Computed values

- Ba4GeTe2 (space group Cc, #9): r2SCAN D_calc 5.19 g/cm3, decomposition energy (negative if stable) 24 meV per atom, cohesive energy 3.83 eV atom⁻¹
- Cr2SeS2 (space group Immm, #71): r2SCAN+rVV10 D_calc 4.38 g/cm3, cohesive energy 4.16 eV atom⁻¹
- Na2LiAlF6 (space group Fm-3m, #225): r2SCAN+rVV10 D_calc 3.11 g/cm3, decomposition energy (negative if stable) 28 meV per atom, cohesive energy 4.74 eV atom⁻¹
- Zr2Nb3 (space group I4/mmm, #139): PBE D_calc 7.67 g/cm3, decomposition energy (negative if stable) 87 meV per atom, cohesive energy 6.58 eV atom⁻¹, DOS at the Fermi level 1.74 per eV per atom
- Ba2SrSi (space group P4/nmm, #129): r2SCAN D_calc 3.65 g/cm3, cohesive energy 2.94 eV atom⁻¹
- LiAgGe2Cl6 (space group R3, #146): r2SCAN D_calc 2.88 g/cm3, decomposition energy (negative if stable) 36 meV per atom, cohesive energy 3.06 eV atom⁻¹
- Na2H2SeS (space group Pmc21, #26): r2SCAN D_calc 1.87 g/cm3, decomposition energy (negative if stable) 7 meV per atom, cohesive energy 2.80 eV atom⁻¹
- BaPaO3 (space group Pm-3m, #221): r2SCAN D_calc 7.64 g/cm3, decomposition energy (negative if stable) 57 meV per atom, cohesive energy 6.84 eV atom⁻¹
- cubic BaPbO3: r2SCAN D_calc 8.24 g/cm3, decomposition energy (negative if stable) 19 meV per atom, cohesive energy 4.57 eV atom⁻¹, DOS at the Fermi level 0.10 per eV per atom; vs observed: density 8.3 g/cm³ (perovskite)
- ScInS2Cl2 (space group Pmmn, #59): r2SCAN D_calc 3.31 g/cm3, decomposition energy (negative if stable) 44 meV per atom, cohesive energy 4.16 eV atom⁻¹
- Sr3Ta2O8 (space group Pm, #6): r2SCAN D_calc 6.29 g/cm3, decomposition energy (negative if stable) 98 meV per atom, cohesive energy 6.60 eV atom⁻¹
- NiZnAl2 (space group Fm-3m, #225): r2SCAN D_calc 5.67 g/cm3, decomposition energy (negative if stable) 199 meV per atom, cohesive energy 3.53 eV atom⁻¹, DOS at the Fermi level 0.32 per eV per atom
- SbAs3S6 (space group Pc): r2SCAN+rVV10 D_calc 3.49 g/cm3, decomposition energy (negative if stable) 19 meV per atom, cohesive energy 3.23 eV atom⁻¹
- ScGeH (space group I41/amd, #141): r2SCAN D_calc 4.99 g/cm3, decomposition energy (negative if stable) 40 meV per atom, cohesive energy 4.05 eV atom⁻¹, DOS at the Fermi level 0.25 per eV per atom
- IrOsO4 (space group Cmmm, #65): r2SCAN D_calc 11.61 g/cm3, cohesive energy 5.47 eV atom⁻¹, DOS at the Fermi level 0.187 per eV per atom
- Ti2Cu2SiP (space group Pmc21, #26): r2SCAN D_calc 5.86 g/cm3, decomposition energy (negative if stable) 37 meV per atom, cohesive energy 4.89 eV atom⁻¹, DOS at the Fermi level 0.49 per eV per atom